{"compound": "tetragonal GaPt₆Hf", "space_group": "P4/mmm", "system": "neutral hafnium monovacancy (VHf), pure-element reservoirs, 32-atom supercell", "method": "r2SCAN", "formation energy [eV]": 5.4}
{"compound": "cotunnite HfO₂", "system": "ruthenium-on-hafnium substitution (RuHf), substitution level 1/8", "method": "r2SCAN+rVV10", "net spin moment of the cell [μB]": 2}
{"compound": "AlGa3S4F4", "space_group": "P3m1", "method": "r2SCAN+D3(BJ)", "formation energy [eV/atom]": -1.8}
{"compound": "hexagonal Ga₂S₃", "space_group": "P6₁", "system": "copper-on-gallium substitution (CuGa) (site 1 of 2), substitution level 1/12", "method": "r2SCAN", "substitution energy [eV]": 2.4}
{"compound": "tetragonal Mo₅Ta₃", "space_group": "P4/mmm", "system": "neutral molybdenum monovacancy (VMo) (next to 2 Mo and 6 Ta), supercell of 32 atoms, under tantalum-rich conditions", "method": "MACE-MPA-0 (machine-learned potential)", "formation energy [eV]": 2.9}
{"compound": "tetragonal Zr₂Hf₃CN₄", "space_group": "I4mm", "method": "r2SCAN+SOC", "density of states within about 0.4 eV of the Fermi level [states/eV per atom]": 0.262}
{"compound": "VMoWSe₆", "system": "neutral selenium monovacancy (v_Se) (next to 1 V and 2 W) in a sheet, 27-atom supercell", "method": "HSEsol", "net spin moment of the cell [μB]": 3, "largest spin moment on one atom [μB]": 1.762}
{"compound": "tetragonal SnCdPb₂Te₄", "space_group": "P4mm", "system": "(110) facet, 9.5 Å thick", "method": "r2SCAN", "electron affinity [eV]": 3.9}
{"compound": "hexagonal Ni₃PdCaB", "space_group": "P6/mmm", "system": "aluminum-on-boron substitution (AlB), substitution level 1/6", "method": "HSE06", "substitution energy [eV]": 1.3}
{"compound": "rhombohedral Sc₂Se₃", "space_group": "R-3", "system": "neutral scandium monovacancy (VSc) (site 2 of 3), supercell of 40 atoms, under scandium-rich conditions", "method": "PBEsol", "formation energy [eV]": 7.0}
{"compound": "tetragonal Mn₄NbP₂", "space_group": "P4₂/mnm", "system": "(001) facet, 3.6 Å thick", "method": "PET-OMat-S (machine-learned potential)", "surface energy [J/m2]": 2.2}
{"compound": "tetragonal SnHgTl₂Te₄", "space_group": "I-42m", "system": "(100) facet, 8.4 Å thick", "method": "HISS+SOC", "calculated band gap [eV]": 1.4}